Calculated properties

According to r²SCAN, cubic BaSnO3 [Pm-3m] (-1% uniaxial strain along [001]) (remark: doubtful) has a hole mass (harmonic mean over directions) of 1.029 m_e.
According to non-SCC DFTB (tight binding), hexagonal diamond (carbon) has a hole mass (harmonic mean over directions) of 0.587 m_e. As measured, C (diamond, Fd-3m) has a hole mass of 1.1 m_e (single crystal, 1e+16 carriers per cm³, 300 K, type IIb, p-type, optical).
According to GGA-PBEsol, NbTaLi2O6 [Amm2] (under biaxial strain of +4.5% in the (100) plane) (remark: doubtful) has a hole mass (harmonic mean over directions) of 4.146 m_e.
According to GGA-PBE, AlGaO3 [Pmn21] (remark: doubtful) has a hole mass (harmonic mean over directions) of 2.568 m_e.